Task: estimate the TASK result for W on Si's site near the interface of Si4O5N2 on Si(001) (1.4 Å into the amorphous Si4O5N2 from interface 2, at a site bonded to 1 N + 3 O) (remark: one site in one model; one charge is only metastable; includes a wider rearrangement of the stack; the same calculation in HSE06 missed its lab check).
Answer: transition level above valence band of Si (+2/+1) -0.93 eV

Q: What does HSE give for the oxygen vacancy with added sulfur near the interface between HfO₂ and (001) silicon (a-HfO₂ region, 0.3 Å from interface 1 (top face of Si(001) facing HfO₂)) (remark: one site in one model; a metastable level; includes a wider rearrangement of the stack; this method missed its lab check)?
A: The transition level above valence band of Si (+2/+1) is 1.12 eV.

Q: What does TASK give for interstitially incorporated B close to where the SiO₂ film meets the Si(001) substrate in model 2 (0.6 Å into the Si from interface 1, bonded to 2 O + 1 Si at charge +1, bonded to 2 O + 1 Si at charge -1) (remark: one site in one model; includes a wider rearrangement of the stack; not converged with the cell's size; the same calculation in HSE06 missed its lab check)?
A: The transition level above valence band of Si (+1/0) is 0.11 eV.

Task: estimate the r²SCAN result for interstitial H near the interface of Si3N4 on Si(111) (5.8 Å into the Si from interface 1, bonded to 2 Si at charge +1, bonded to 1 Si at charge -1) (remark: one site in one model; the same calculation in HSE06 missed its lab check).
Answer: transition level above valence band of Si (+1/-1) 0.60 eV

Task: estimate the TASK result for interstitial H near the interface of HfO2/SiO2 on Si(110) (1.8 Å into the amorphous SiO2 from interface 1, the upper (110) face of Si against SiO2, bonded to 1 O at charge +1, bonded to 1 Hf + 1 Si at charge -1) (remark: one site in one model; one charge is only metastable; the H stays a proton, with its electrons on the stack's own atoms; its depth differs with its charge; the same calculation in HSE06 missed its lab check).
Answer: transition level above valence band of Si (0/-1) -0.26 eV

Task: estimate the HSE result for H interstitial close to the Si(001)/Si₂N₂O interface (5.6 Å on the Si side of interface 1, coordinated by 2 Si at charge +1 and by 1 Si at charge -1) (remark: one site in one model; its depth differs with its charge; this method missed its lab check).
Answer: transition level above valence band of Si (+1/-1) 0.81 eV, transition level below conduction band of Si (+1/-1) 0.32 eV, transition level above valence band of amorphous Si2N2O (+1/-1) 2.29 eV and transition level below conduction band of amorphous Si2N2O (+1/-1) 2.71 eV

Q: What does TASK give for O interstitial close to the Si(001)/Al₂O₃ interface (1.9 Å into the Si from interface 2, lower (001) face of Si against Al₂O₃, bonded to 2 Si at charge 0 and to 2 Si at charge -2) (remark: one site in one model; a metastable level in HSE06; includes a wider rearrangement of the stack; its rebonding leaves an atom further out short of a bond; not converged with the cell's size; its depth differs with its charge; the same calculation in HSE06 missed its lab check)?
A: The transition level above valence band of Si (-1/-2) is 0.89 eV.

Q: What does HSE give for an O vacancy near the interface of Hf₀.₅Zr₀.₅O₂/SiO₂ on Si(001) (0.2 Å into the Si from interface 4, the lower (001) face of Si against SiO2, at a site bonded to 2 Si) (remark: one site in one model; one charge is only metastable; this method missed its lab check)?
A: The transition level above valence band of Si (0/-1) is 2.63 eV, the transition level below conduction band of Si (0/-1) is -1.51 eV, the transition level above valence band of amorphous Hf0.5Zr0.5O2 (0/-1) is 5.92 eV, the transition level below conduction band of amorphous Hf0.5Zr0.5O2 (0/-1) is -0.61 eV, the transition level above valence band of amorphous SiO2 (0/-1) is 6.41 eV and the transition level below conduction band of amorphous SiO2 (0/-1) is 1.07 eV.

Q: What does r²SCAN give for an O vacancy near the interface of ZrO₂/SiO₂ on Si(001) (a-SiO₂, 1.7 Å from interface 3, the 2nd SiO₂/ZrO₂ interface, site with 2 Si neighbours) (remark: one site in one model; one charge is only metastable; includes a wider rearrangement of the stack; not converged with the cell's size; the same calculation in HSE06 missed its lab check)?
A: The transition level above valence band of Si (+2/0) is -0.21 eV.